Formula; Symmetry; Case; Theory; Remark; Calculated E_g [eV]; lab value
ZnLa2O4; I4/mmm; shear strain of +2.25% between the [110] and [001] directions; GGA-PBEsol; -; 0.44; -
GeSiO4; P2; -; GGA-PBEsol; -; 4.22; -
ordered Bi2S1.5Te1.5; -; isolated sheet, uniaxial strain ε_yy = +3%, y in-plane and ⊥ shortest lattice vector; GGA-PBE; -; 0.91; -
ordered W0.5Mo0.5S1.5Te0.5; P3m1; (0001) in-plane biaxial strain of -1.5%; GW (G0W0 from PBE); -; 1.00; -
ordered InP0.5Sb0.5; R3m; P = 8 GPa; GGA-PBE; -; 0.00; -
ordered Sn0.5Si1.5GeC; Pm; (010) in-plane biaxial strain of +0.8%; r²SCAN; -; 0.00; -
Li7NbO6; R3; (10-10) in-plane biaxial strain of +3%; GGA-PBE; -; 3.76; -
beta-Ga2O3; -; (010) in-plane biaxial strain of -1.5%; GGA-PBEsol; -; 2.34; unstrained Ga2O3 (monoclinic, C2/m): band gap = 4.9 eV
AlB3N4; Pmm2; -; PBE+D3(BJ); -; 2.29; -
CsI; Fm-3m; +1.5% biaxial strain in the (001) plane; r²SCAN; -; 4.39; unstrained CsI (phase not stated): band gap = 6.2 eV (Tl-activated, approximate)
Fe2P-type BaCl2; -; -; GW (G0W0 from PBE); -; 6.74; -
ordered W0.25Mo0.75S2; Pmm2; -; LDA; -; 0.71; -
AgCu11Al4; P-4m2; (001) in-plane biaxial strain of +1%; GGA-PBE; -; 0.00; -
NbMoN2; P4/mmm; -; GGA-PBEsol; -; 0.00; -
cadmoselite (CdSe); -; -; LDA; -; 0.39; band gap = 1.74 eV (hexagonal)
Nb4Se3; R-3m; -; r²SCAN; -; 0.00; -
Bi2O3; P42/mcm; -; GGA-PBEsol; -; 0.00; Bi2O3 (α, monoclinic, P21/c): band gap = 2.85 eV
Hf2ZrCN2; I4/mmm; (001) in-plane biaxial strain of -1.6%; WC; -; 0.00; -
ordered Ti0.5Zr0.5N; P4/mmm; P = 2 GPa; r²SCAN; -; 0.00; -
perovskite CsCaF3; -; (001) in-plane biaxial strain of +3%; HSE06@PBE; -; 8.72; -
Nb7Co6; R-3m; -1% biaxial strain in the (0001) plane; GGA-PBEsol; -; 0.00; -
MgCdTe2; R3m; -; HSE06; -; 1.96; -
TaVO5; Cmcm; P = 6 GPa; HSE06; -; 2.48; -
AgCu4As3S4; Pm; (001) in-plane biaxial strain of -1.5%; GGA-PBE; -; 0.00; -
Re3Mn3Sn2; Pm; -; LDA; -; 0.00; -
Cu3In; P-3m1; P = 4 GPa; WC; -; 0.00; -
Sn2CSi5; Cmm2; -2.25% uniaxial strain along [010]; PBE0; doubtful: the k-points may have missed a band edge, or a crossing of bands; 0.38; -
ordered Mg0.25Cd0.25Zn0.5S; P3m1; -1% axial strain in the [0001] direction; PBE0@PBE; -; 3.35; -
ordered In0.625Ga0.375Te; C2; -; HSE06@PBE; -; 0.45; -
CuCrO2; C2/m; +1.6% uniaxial strain along [001]; r²SCAN; -; 1.84; unstrained CuCrO2 (R-3m): band gap = 3.2 eV
CuBiO2; Immm; -2.25% biaxial strain parallel to (010), zero out-of-plane strain; rVV10; -; 0.59; -
1T-VSe2; P-3m1; -; rVV10; -; 0.00; -